Computed values

Within one-shot HSE06 on r2SCAN+rVV10 orbitals and geometries, an unsupported 8-cation-layer HfO2 (210) slab cleaved from the antipolar Pbca phase (top and bottom surfaces each with 3 H2O added per 73 Å², Miller indices of the 10.0 × 5.2 × 5.0 Å cell) (remark: not checked against measurements) is found to have a formation energy relative to monoclinic P21/c bulk and gas-phase H2O at 0 K of 189.3 meV per cation and an E(parent bulk) − E(monoclinic P21/c bulk) of 56.9 meV per cation.
Within r2SCAN, the V_Si–C complex in titanium silicide TiSi2 (space group Cmcm, orthorhombic) (lowest in energy of the symmetry-distinct Si sites) (remark: not checked against measurements) is found to have a base-10 logarithm of the number of vacancies per host atom needed to bind half of the carbon atoms at 100 °C of -16.8, a base-10 logarithm of the number of vacancies per host atom needed to bind half of the carbon atoms at 400 °C of -9.8 and a base-10 logarithm of the number of vacancies per host atom needed to bind half of the carbon atoms at 800 °C of -6.5.